DFT-r2SCAN predicts that CmPt (space group Cmcm) has a D_calc of 15.88 g/cm3, a formation energy with respect to competing phases of -97 meV per atom, a crystal binding energy relative to isolated atoms of 5.96 eV per atom and a density of states at the Fermi level of 0.60 per eV per atom. DFT-PBE predicts that B1 Be3 Os1 (space group Cm) has a formation energy per atom of 0.0 eV per atom. DFT-r2SCAN gives YCu3(OH)6Cl3 (space group P-3m1) a maximum on-site magnetic moment of 0.69 μB, a volume magnetization μ0M of 0.00 T and an E(lowest non-FM order) − E(FM) of -11 meV per magnetic atom. r2SCAN+U gives Cl1 F2 Fe1 (space group C222_1) an atomic volume of 15 A^3/atom. DFT-r2SCAN predicts that antifluorite Mg2Sn has a magnetic moment per atom of 0.0 μB per atom. r2SCAN+U predicts that Au1 Co1 O2 (space group R-3m) (non-spin-polarized) has a D_calc of 10.88 g/cm3. r2SCAN+rVV10 predicts that Cs2 I4 Sr1 (space group I-42d) has an atomic volume of 46 A^3/atom. DFT-r2SCAN gives KFeRuF7 (space group Imma) a formation energy per atom of -2.4 eV per atom. PBEsol+DMFT at 600 K with U = 6.2 eV predicts that galaxite (MnAl2O4) (u: 6.2, double counting: following, kelvin: 600) has a magnetic-ion character at the poorer band edge in DMFT, set to 0 if gapless or if a wide band determines the gap of 0.0 %. DFT-PBE predicts that C5 Mo1 V4 (space group P-6m2) has an atomic volume of 9 A^3/atom. DD-r2SCANH gives monoclinic Li2CO3 a DD-r2SCANH minimum direct gap minus fundamental gap of 0.13 eV. DFT-r2SCAN predicts that Ce1 Ge1 Pt1 (space group Pnma) has a D_calc of 10.86 g/cm3, a formation energy with respect to competing phases of 9 meV per atom, a crystal binding energy relative to isolated atoms of 5.67 eV per atom and a density of states at the Fermi level of 0.94 per eV per atom. r2SCAN+U predicts that Al1 Co1 O3 (space group R3c) has a magnetic moment per atom of 0.0 μB per atom. r2SCAN+rVV10 predicts that F2 O4 V5 (space group P-3m1) has an atomic volume of 10 A^3/atom. DFT-r2SCAN gives Li2 Ni7 (space group P-31m) an atomic volume of 11 A^3/atom. DFT-r2SCAN predicts that Mo1 V1 (space group Cmmm) has an atomic volume of 14 A^3/atom.